[DFT-HSE06] rhombohedral BaTiO3, Ir atom occupying a Ba lattice site, chemical potentials referenced to the elemental phases (remark: a hybrid suits this metal reservoir poorly; not checked against measurements): formation energy with Fermi level in mid gap = 7.81 eV, most stable charge with Fermi level in mid gap = 1 e, formation energy with Fermi level at valence band top (charge +5) = 1.48 eV, formation energy with Fermi level at valence band top (charge +4) = 2.09 eV, formation energy with Fermi level at valence band top (charge +3) = 3.23 eV, formation energy with Fermi level at valence band top (charge +2) = 4.46 eV
[r2SCAN+rVV10 with HSE06 band edges] rocksalt PbSe in Fm-3m, Ag atom occupying a Pb lattice site, chemical potentials referenced to the elemental phases (remark: not checked against measurements): formation energy with Fermi level in mid gap = 1.16 eV, most stable charge with Fermi level in mid gap = -1 e
[DFT-HSE06] hexagonal CdSe, Ni atom occupying a Cd lattice site, chemical potentials referenced to the elemental phases (remark: a hybrid suits this metal reservoir poorly; not checked against measurements): formation energy with Fermi level in mid gap = 0.63 eV, most stable charge with Fermi level in mid gap = 0.00 e, formation energy with Fermi level at valence band top (charge 0) = 0.63 eV
[rev-vdW-DF2 with HSE06 band edges] zincblende BAs, Mn atom occupying a B lattice site, chemical potentials referenced to the elemental phases (remark: not checked against measurements): formation energy with Fermi level in mid gap = 2.77 eV, most stable charge with Fermi level in mid gap = 0.00 e
[DFT-HSE06] ordered Hf0.5Zr0.5O2 in Cmmm, Cd atom occupying a Zr lattice site, chemical potentials referenced to the elemental phases (remark: a hybrid suits this metal reservoir poorly; not checked against measurements): formation energy with Fermi level in mid gap = 7.82 eV, most stable charge with Fermi level in mid gap = -2 e, formation energy with Fermi level at valence band top (charge -2) = 13.17 eV
[rev-vdW-DF2 with HSE06 band edges] LiNbO3-type LiTaO3, Ce atom occupying a Li lattice site, chemical potentials referenced to the elemental phases (remark: not checked against measurements): formation energy with Fermi level in mid gap = -3.52 eV, most stable charge with Fermi level in mid gap = 3 e
[r2SCAN+rVV10 with HSE06 band edges] 2H-MoTe2, Ag atom occupying a Mo lattice site, chemical potentials referenced to the elemental phases (remark: not checked against measurements): formation energy with Fermi level in mid gap = 3.73 eV, most stable charge with Fermi level in mid gap = 0.00 e
[rev-vdW-DF2 with HSE06 band edges] cubic ordered In0.25Al0.75As in P-43m, interstitial N atom, ordered structure, atoms exchanged with the bulk elements (remark: a lower state may be missing; not checked against measurements): formation energy with Fermi level in mid gap = 1.77 eV, most stable charge with Fermi level in mid gap = -1 e